Computed values

rev-vdW-DF2 predicts that the reaction O3* → O2* + O* on Ir(211) precovered with 1.6 hfac per nm² (1.82 nm² cell, hfac: hexafluoroacetylacetonate) (remark: this method missed its lab check on clean surfaces' barriers; a stray imaginary mode, so a lower structure may lie near; no saddle was found on the path) has a proposed-path E_max relative to infinitely separated product adsorbates of 2.96 eV and a maximum energy along the proposed reaction path, relative to the gas-phase reactant of -3.55 eV.
rev-vdW-DF2 gives the reaction Ru(CO)2* → Ru(CO)* + CO* on Ru/Si-terminated CsCl-type RuSi(110) precovered with 8.2 SiCl per nm² (0.97 nm² cell) (remark: this method missed its lab check on clean surfaces' barriers; the layer rearranges into a higher form than its reference, and a lower one may exist; the layer rearranges into a lower form than its reference; the layer has a lower arrangement that the search missed; the barrier may be too high, as the path starts above the reactants' lowest state; the surface itself rearranges; the search may have missed a lower arrangement of the layer; the layer is metastable; no saddle was found on the path) a proposed-path E_max relative to infinitely separated product adsorbates of 3.50 eV.
optB88-vdW//rev-vdW-DF2 predicts that O3* → O2* + O* on Cp-precovered Rh(211) (1.7 Cp/nm²) (supercell area of 1.78 nm²) (remark: the same calculation in rev-vdW-DF2 missed its lab check on clean surfaces' barriers; it may split as it lands; the search may have missed a lower arrangement of the layer; no saddle was found on the path) has a proposed-path E_max relative to infinitely separated product adsorbates of 2.88 eV.
RPBE//rev-vdW-DF2 predicts that the reaction Si2H6* → 2 SiH3* on Si-terminated CoSi2(111) precovered with 2.7 Me-amd per nm² (1.49 nm² cell, Me-amd: N,N'-dimethylacetamidinate) (remark: the layer has a lower arrangement that the search missed; the layer rearranges into a lower form than its reference; no saddle, and the path may rise further) has a proposed-path E_max relative to infinitely separated product adsorbates of 2.16 eV.
r²SCAN+rVV10//rev-vdW-DF2 gives Si3H8(ads) → SiH3SiH2(ads) + SiH3(ads) on NiSi2(111) (Si termination, Cl precoverage 8.7 nm⁻²) (supercell area of 1.15 nm²) (remark: the same calculation in rev-vdW-DF2 missed its lab check on clean surfaces' barriers; the surface itself rearranges; the layer rearranges into a higher form than its reference, and a lower one may exist; an adsorbed state may be short-lived; no saddle, and the path may rise further) a proposed-path E_max relative to infinitely separated product adsorbates of 1.47 eV.
RPBE//rev-vdW-DF2 gives the reaction O2* → 2 O* on Ru(0001) precovered with 1.3 hfac per nm² (1.59 nm² cell, hfac: hexafluoroacetylacetonate) (remark: no saddle was found on the path; the top lies below the separated reactants or products) a proposed-path E_max relative to infinitely separated product adsorbates of 3.87 eV.
rev-vdW-DF2 gives the Al(CH3)3* → Al(CH3)2* + CH3* step on a mixed Al/Co-terminated CoAl(110) slab carrying 3.3 co-adsorbed PF3 per nm² (supercell area of 0.91 nm²) (remark: this method missed its lab check on clean surfaces' barriers; an adsorbed state may be short-lived; no saddle, as the path falls straight to the products; DFT didn't follow the whole path) a proposed-path E_max relative to infinitely separated product adsorbates of 1.23 eV.